Calculated properties

Formula & Space group & System & Theory & Remark & Result & measured \\
\hline
rock salt MgTe & - & (110) surface, 4.2 Å thick & DFT (PBEsol) & - & calculated band gap 1.44 eV & bulk MgTe (phase not stated): band gap 3.5 eV (approximate) \\
rutile-type SiO$_{2}$ & - & (100) surface, 14.7 Å thick & BKS (force field) & - & specific surface energy 3.05 J m-2 & SiO2 (phase not stated): mean surface energy 0.3 J/m² \\
TaNb3N4 & P-6m2 & S substituting for N (next to 6 Nb), 1 in 16 & r2SCAN meta-GGA & - & electronic density of states near the Fermi level (within about 0.4 eV) 0.089 states/eV per atom & - \\
ScBiAl2O6 & R3 & neutral Bi vacancy, 40-atom cell & r2SCAN meta-GGA & doubtful & total spin moment per cell 0.004 μB; largest local spin magnetic moment μ$_{spin}$ 0.000 μB & - \\
trigonal BiSbTe$_{2}$ & P3m1, trigonal & In at the Sb position (In$_{Sb}$) (site 3 of 3), 1 of 9 replaced & MACE-MPA-0+D3(BJ) (machine-learned potential) & - & energy of substitution 0.20 eV & - \\
rhombohedral AlGa$_{2}$In$_{2}$As$_{5}$ & R3m, rhombohedral & neutral Al on the As site (Al$_{As}$) (next to 1 Al and 3 In), 40-atom supercell & r2SCAN+D3(BJ)-ATM & doubtful & total spin moment per cell 0.222 μB; largest local spin magnetic moment μ$_{spin}$ 0.022 μB & - \\
In$_4$AlGaAs$_4$Sb$_2$ & C2 & - & PBE+D3(BJ) & doubtful: it includes the strain energy of another functional's geometry & ΔE$_{f}$ -0.16 eV/atom & - \\
HfZr2N3 & P-3m1 & - & vdW-DF-cx & doubtful: it includes the strain energy of another functional's geometry & ΔE$_{f}$ -2.19 eV/atom & - \\
C54-TiSi$_{2}$ & - & (100) surface, 5.9 Å thick & DFT (PBEsol) & - & electronic density of states near the Fermi level (within about 0.2 eV) 0.710 states/eV per atom & - \\
orthorhombic Al$_{3}$Ga$_{2}$P$_{2}$As$_{3}$ & Imm2, orthorhombic & - & PET-OMat-S+D3(BJ) (machine-learned potential) & - & bulk modulus 76 GPa & - \\
Mg3P2 & P-3m1 & (11-20) surface, 8.3 Å film & MACE-MPA-0 (machine-learned potential) & - & specific surface energy 0.79 J m-2 & - \\
rhombohedral GaInNAs & R3m, rhombohedral & (11$\bar{2}$0) surface, 7.6 Å thick & PET-MAD-S 1.6 (machine-learned potential) & - & specific surface energy 0.67 J m-2 & - \\